Calculated properties

formula, case, method, remark, result
Sc/Nb co-doped tetragonal HfO2 (P42/nmc) with 3.12% Sc and 3.12% Nb on the cation sites, "fully relaxed, single Hf30ScNbO64 SQS", HSE06 on r²SCAN+rVV10 geometries, not checked against measurements, "offset of the highest occupied level from that of the polar Pca2_1 phase, aligned at the anions -0.15 eV; conduction band minimum relative to that of the polar Pca21 phase (aligned at the anions) 0.15 eV"
amorphous InGaZnO4 quenched at 3 K/ps, "Ga atom (bonded to 6 O at 1.95 to 2.05 Å), non-defective cell, melt-quench realization 5", HSE06 on r²SCAN geometries, "such values missed their lab check; a learned potential made the glass; the sign means little, as η is near 1", ⁷¹Ga NMR quadrupolar coupling parameter C_Q -7.7 MHz
isolated system of one neutral ruthenium atom and one neutral lead atom, "lowest-lying state found, unrestricted orbitals", scalar-relativistic Hartree-Fock, unlike r2SCAN's, number of excess majority-spin electrons at a distance of 0.4 Å 2; number of excess majority-spin electrons at a distance of 0.5 Å 2; number of excess majority-spin electrons at a distance of 1.3 Å 2; number of excess majority-spin electrons at a distance of 1.4 Å 2; number of excess majority-spin electrons at a distance of 1.5 Å 2; number of excess majority-spin electrons at a distance of 1.6 Å 4
clean α-Al2O3(0001) slab, "F atom (bonded to Al of the surface) of reacted HF (split into F (on Al) and H (on O)), surface coverage 0.73 nm⁻²", HSE06 ΔSCF on r²SCAN+rVV10 geometries, not checked against measurements; other products may be lower, F 1s XPS chemical shift referenced to the F atom bonded to H in the free HF molecule -4.83 eV